## CeMg2Si2-type As2BaPd2, Ba-site K (K_Ba), 25% K doping
LAK results
density of states within about 0.4 eV of the Fermi level: 0.444 states/eV per atom